Calculated properties

At the r²SCAN with HSE06 band edges level, Ca_i in WCaO4 in I4_1/a (in the growth that favours it most) (remark: further charges may be stable) shows an energy of defect formation with the Fermi level at the gap centre of 2.30 eV.
According to r2SCAN, a (110)-oriented surface of Cd3MgO4 in P-43m (outermost layer O, subsurface 2 Cd, from the bulk band edges) has a valence band maximum below the vacuum level of 6.04 eV.